Calculated properties

HSE06-D3(BJ)//r²SCAN+rVV10 run on amorphous SiO2 with 1.4 free OH per nm², etch step (*O)SiF3 + HF(g) + H2O(g) → *OH + H2O(g) + SiF4(g) (HF breaking the last Si-O back bond, with H2O as the proton's relay; once the site has reacted with 2 HF), at the Si that starts bonded to F at 1.56, F at 1.57, F at 1.58 and O at 1.59 Å, whose 1.59 Å bond breaks, 1.45 nm² cell (remark: not checked against measurements; a lower adsorbed state, with the proton already passed, may exist; one patch of a glass that a learned potential made; one site of one small amorphous model; the surface is metastable, as it has a lower form) finished: simultaneous adsorption energy of both reactant molecules (below zero when bound) = -1.55 eV